Computed values

Crystal & Space group & Case & Theory & Remark & Result \\
\hline
chalcopyrite CuInS2 & I-42d & self-trapped electron & r2SCAN & no self-trapped carrier was found & trapping energy 0.00 eV \\
orthorhombic indium(II) sulfide & No. 58 & hole trapped by its own lattice distortion & r2SCAN & no self-trapped carrier was found & trapping energy 0.00 eV \\
Na3Ag3W2O6F6 & R-3 & self-trapped electron & r2SCAN & - & trapping energy 0.44 eV; level below conduction band 1.40 eV; distortion energy 0.96 eV \\
orthorhombic CsF$_{2}$H$_{4}$N & No. 62 & hole trapped by its own lattice distortion & r2SCAN & - & trapping energy 2.64 eV; level above valence band 5.67 eV; distortion energy 3.03 eV \\
tetragonal Mg$_{2}$SeTe & No. 122 & self-localized electron & r2SCAN+rVV10 & no self-trapped carrier was found & trapping energy 0.00 eV \\
C15H10CdO6 & P2/c & self-trapped hole & r2SCAN+rVV10 & - & trapping energy 0.13 eV; level above valence band 0.43 eV; distortion energy 0.30 eV; hopping barrier 0.04 eV \\
triclinic Li$_{2}$O$_{4}$Rb$_{2}$Si & No. 2 & self-localized electron & r2SCAN & no self-trapped carrier was found & trapping energy 0.00 eV \\
rhombohedral thallium bismuth ditelluride & No. 166 & self-localized electron & r2SCAN+rVV10 & no self-trapped carrier was found & trapping energy 0.00 eV \\
monoclinic Ca$_{2}$P$_{2}$S$_{6}$ & No. 14 & self-localized electron & r2SCAN & - & trapping energy 0.61 eV; level below conduction band 1.84 eV; distortion energy 1.23 eV \\
zinc-blende GaN & F-43m & self-trapped hole & r2SCAN & no self-trapped carrier was found & trapping energy 0.00 eV \\
triclinic AuClO$_{3}$Se & No. 2 & self-localized electron & r2SCAN+rVV10 & - & trapping energy 0.09 eV; level below conduction band 0.59 eV; distortion energy 0.50 eV; hopping barrier 0.09 eV \\
tetragonal Cd$_{2}$OSe & No. 122 & hole trapped by its own lattice distortion & r2SCAN & - & trapping energy 0.02 eV; level above valence band 0.43 eV; distortion energy 0.41 eV \\
Ag2O3 & Fdd2 & self-trapped electron & r2SCAN & no self-trapped carrier was found & trapping energy 0.00 eV \\
orthorhombic lutetium molybdate & - & self-localized electron & r2SCAN & - & trapping energy 0.71 eV; level below conduction band 1.82 eV; distortion energy 1.11 eV; hopping barrier 0.23 eV \\
wurtzite GaAs & P63mc & self-trapped electron & r2SCAN & no self-trapped carrier was found & trapping energy 0.00 eV \\
monoclinic CdCu$_{2}$GeSSe$_{3}$ & No. 8 & self-localized electron & r2SCAN & no self-trapped carrier was found & trapping energy 0.00 eV \\
orthorhombic B$_{2}$Ca$_{3}$N$_{4}$ & No. 58 & self-localized electron & r2SCAN & no self-trapped carrier was found & trapping energy 0.00 eV \\
monoclinic AsInSe$_{3}$ & No. 12 & self-localized electron & r2SCAN+rVV10 & no self-trapped carrier was found & trapping energy 0.00 eV \\
BaO2 & C2/c & self-trapped hole & r2SCAN & - & trapping energy 0.92 eV; level above valence band 2.20 eV; distortion energy 1.28 eV; hopping barrier 0.25 eV \\
monoclinic lithium orthoantimonate & No. 13 & hole trapped by its own lattice distortion & r2SCAN & - & trapping energy 0.93 eV; level above valence band 2.36 eV; distortion energy 1.43 eV; hopping barrier 0.14 eV \\
monoclinic MgTe$_{3}$Zn$_{2}$ & No. 9 & self-localized electron & r2SCAN+rVV10 & no self-trapped carrier was found & trapping energy 0.00 eV \\
monoclinic iodosyl sulfate & No. 15 & hole trapped by its own lattice distortion & r2SCAN+rVV10 & - & trapping energy 0.56 eV; level above valence band 1.57 eV; distortion energy 1.01 eV; hopping barrier 0.10 eV \\
scheelite-type zirconium orthogermanate & - & self-localized electron & r2SCAN & - & trapping energy 0.26 eV; level below conduction band 1.51 eV; distortion energy 1.25 eV \\
half-Heusler BiNiSc & - & hole trapped by its own lattice distortion & r2SCAN & no self-trapped carrier was found & trapping energy 0.00 eV \\
rutile hafnium(IV) oxide & - & self-localized electron & r2SCAN & - & trapping energy 0.15 eV; level below conduction band 1.00 eV; distortion energy 0.85 eV \\
monoclinic CdCu$_{2}$GeSTe$_{3}$ & No. 8 & hole trapped by its own lattice distortion & r2SCAN+rVV10 & no self-trapped carrier was found & trapping energy 0.00 eV \\
C18H15CrNO3 & P-1 & self-trapped electron & r2SCAN+rVV10 & - & trapping energy 0.10 eV; level below conduction band 0.33 eV; distortion energy 0.23 eV \\
Ag2MgSiS4 & I-4 & self-trapped electron & r2SCAN & no self-trapped carrier was found & trapping energy 0.00 eV \\
cubic hafnium tungstate & No. 198 & self-localized electron & r2SCAN & - & trapping energy 0.66 eV; level below conduction band 1.77 eV; distortion energy 1.11 eV; hopping barrier 0.32 eV \\
CaAs2O6 & P-31m & self-trapped electron & r2SCAN & - & trapping energy 0.44 eV; level below conduction band 2.17 eV; distortion energy 1.73 eV; hopping barrier 0.44 eV \\
monoclinic AsRh$_{2}$SbTi$_{2}$ & No. 6 & self-localized electron & r2SCAN & no self-trapped carrier was found & trapping energy 0.00 eV \\
orthorhombic Cd$_{2}$HgS$_{2}$Se & No. 36 & self-localized electron & r2SCAN+rVV10 & no self-trapped carrier was found & trapping energy 0.00 eV \\